Task: estimate the PW91 result for IrTiO4 (010) (P21/c) (slab thickness = 6.9 Å).
Answer: density of electronic states g(E) within roughly 0.2 eV on either side of the Fermi level 0.535 states/eV per atom